ZrSnTe4, sheet, +3.2% biaxial strain in its plane by PET-OMat-S (machine-learned potential) -> total energy per atom referenced to zero strain 13.04 meV atom⁻¹, mean in-plane 2D stress (positive = tensile) 1.247 N/m
NiAl [P-6m2] by DFT-PBEsol -> formation energy from the elements -0.5 eV per atom [observed: NiAl (B2, Pm-3m): formation enthalpy = -120 kJ/mol]
Dy$_5$Fe$_2$Rh$_{12}$C$_{10}$ [Fmmm] by DFT-PBE -> average volume per atom 13 A^3/atom
IrAgCu$_4$ [Pm] by DFT-PBEsol -> D$_{calc}$ 12.04 g/cc, mean nearest-neighbour (NN) spacing 2.547 Å, unit-cell parameter a 4.449 Å, lattice parameter b 2.677 Å, lattice constant c 6.441 Å, conventional unit cell angle β 94.89 deg